First-principles data

Task: estimate the r²SCAN+rVV10 result for ZrSn3O8 (space group R-3).
Answer: isotropic shear modulus μ (Hill approximation) 115.5 GPa, Young's modulus (Voigt–Reuss–Hill average) 298.7 GPa, VRH Poisson's ratio 0.292, isotropic aggregate VP 7.450 km/s, shear sound speed (polycrystalline) 4.036 km/s and Debye temperature from elastic wave velocities 598.9 K

Task: estimate the PET-MAD-S 1.6+D3(BJ) (machine-learned potential) result for Al2GaIn2Sb5 (space group No. 44).
Answer: isotropic shear modulus μ (Hill approximation) 24.12 GPa, Young's modulus (Voigt–Reuss–Hill average) 61.99 GPa, VRH Poisson's ratio 0.285, empirically predicted hardness HV 3.642 GPa, isotropic aggregate VP 3.942 km/s and shear sound speed (polycrystalline) 2.162 km/s

Task: estimate the MACE-MPA-0 (machine-learned potential) result for AgNa3Ge2S6 (space group No. 1).
Answer: isotropic shear modulus μ (Hill approximation) 10.77 GPa, Young's modulus (Voigt–Reuss–Hill average) 28.91 GPa, largest normal-mode wavenumber at the simulation cell's Brillouin-zone center 395.6 1/cm, VRH Poisson's ratio 0.342, isotropic aggregate VP 3.969 km/s and shear sound speed (polycrystalline) 1.946 km/s

Q: What does MACE-MPA-0 (machine-learned potential) give for Al3Ni2Rh (space group No. 12)?
A: The isotropic shear modulus μ (Hill approximation) is 67.93 GPa and the Young's modulus (Voigt–Reuss–Hill average) is 180.7 GPa.

Q: What does SevenNet-l3i5 (machine-learned potential) give for SnTiCd2O6 (space group No. 146)?
A: The isotropic shear modulus μ (Hill approximation) is 38.99 GPa, the Young's modulus (Voigt–Reuss–Hill average) is 106.7 GPa, the largest normal-mode wavenumber at the simulation cell's Brillouin-zone center is 617.6 1/cm, the VRH Poisson's ratio is 0.368, the isotropic aggregate VP is 5.473 km/s and the shear sound speed (polycrystalline) is 2.500 km/s.

Task: estimate the PBE result for ZnMgSSe (space group No. 156).
Answer: isotropic shear modulus μ (Hill approximation) 21.51 GPa, Young's modulus (Voigt–Reuss–Hill average) 56.96 GPa, second-order elastic constant C11 82.52 GPa, second-order elastic constant C12 40.44 GPa, second-order elastic constant C13 34.69 GPa and second-order elastic constant C33 102.2 GPa

Task: estimate the r2SCAN result for W2MoO9 (space group No. 65).
Answer: isotropic shear modulus μ (Hill approximation) 119.0 GPa, Young's modulus (Voigt–Reuss–Hill average) 294.9 GPa and largest normal-mode wavenumber at the simulation cell's Brillouin-zone center 978.8 1/cm

Task: estimate the SevenNet-l3i5 (machine-learned potential) result for NiPdSi2 (space group No. 11).
Answer: isotropic shear modulus μ (Hill approximation) 33.73 GPa and Young's modulus (Voigt–Reuss–Hill average) 94.41 GPa

Task: estimate the SevenNet-l3i5 (machine-learned potential) result for HgZn7Se4S4 (space group Pm).
Answer: isotropic shear modulus μ (Hill approximation) 22.32 GPa, Young's modulus (Voigt–Reuss–Hill average) 59.59 GPa, largest normal-mode wavenumber at the simulation cell's Brillouin-zone center 296.9 1/cm and energy relative to the composition-weighted average of HgZn7S8 and HgZn7Se8 in their Pm forms 3.904 meV atom⁻¹

Task: estimate the MEAM (force field) result for NiCoFe2 (space group No. 123).
Answer: isotropic shear modulus μ (Hill approximation) 70.79 GPa, Young's modulus (Voigt–Reuss–Hill average) 190.1 GPa, second-order elastic constant C11 334.3 GPa, second-order elastic constant C12 74.56 GPa, second-order elastic constant C13 180.0 GPa and second-order elastic constant C33 293.0 GPa

Q: What does EAM (force field) give for Al4Ag3 (space group No. 160) (remark: doubtful: it relaxed to a cell whose proportions differ from the given one's by over 8%)?
A: The isotropic shear modulus μ (Hill approximation) is 29.79 GPa, the Young's modulus (Voigt–Reuss–Hill average) is 81.07 GPa, the second-order elastic constant C11 is 143.1 GPa, the second-order elastic constant C12 is 77.98 GPa, the second-order elastic constant C13 is 70.91 GPa and the second-order elastic constant C33 is 146.5 GPa.

Task: estimate the GFN1-xTB (tight binding) result for Ni2IrCoSi4 (space group No. 11) (remark: doubtful: it relaxed to a cell whose proportions differ from the given one's by over 8%).
Answer: isotropic shear modulus μ (Hill approximation) 50.97 GPa, Young's modulus (Voigt–Reuss–Hill average) 134.9 GPa, largest normal-mode wavenumber at the simulation cell's Brillouin-zone center 364.8 1/cm, VRH Poisson's ratio 0.323, isotropic aggregate VP 5.197 km/s and shear sound speed (polycrystalline) 2.656 km/s

Task: estimate the PET-OMat-S+D3(BJ) (machine-learned potential) result for LaAsI6 (space group R3).
Answer: isotropic shear modulus μ (Hill approximation) 5.95 GPa, Young's modulus (Voigt–Reuss–Hill average) 15.17 GPa, largest normal-mode wavenumber at the simulation cell's Brillouin-zone center 169.7 1/cm, energy relative to the composition-weighted average of LaI3 and AsI3 in their R-3 forms 13.22 meV atom⁻¹ and VRH Poisson's ratio 0.274

Q: What does MACE-MPA-0 (machine-learned potential) give for Sn5PbCd2Se2Te6 (space group Fmmm)?
A: The isotropic shear modulus μ (Hill approximation) is 18.50 GPa, the Young's modulus (Voigt–Reuss–Hill average) is 48.16 GPa, the largest normal-mode wavenumber at the simulation cell's Brillouin-zone center is 112.0 1/cm and the energy relative to the composition-weighted average of Pb3CdSeTe3 and Sn3CdSeTe3 in their Pmmm forms is -0.614 meV atom⁻¹.

Task: estimate the MACE-MPA-0 (machine-learned potential) result for Fe8CN (space group No. 225).
Answer: isotropic shear modulus μ (Hill approximation) 96.53 GPa, Young's modulus (Voigt–Reuss–Hill average) 253.4 GPa, largest normal-mode wavenumber at the simulation cell's Brillouin-zone center 586.0 1/cm, energy relative to the composition-weighted average of Fe4N and Fe4C in their Pm-3m forms 19.41 meV atom⁻¹, VRH Poisson's ratio 0.312 and isotropic aggregate VP 6.955 km/s

Task: estimate the GFN1-xTB (tight binding) result for In6P4SbAs (space group No. 21).
Answer: isotropic shear modulus μ (Hill approximation) 15.79 GPa, Young's modulus (Voigt–Reuss–Hill average) 43.63 GPa, largest normal-mode wavenumber at the simulation cell's Brillouin-zone center 339.8 1/cm, VRH Poisson's ratio 0.381, empirically predicted hardness HV 2.385 GPa and isotropic aggregate VP 4.055 km/s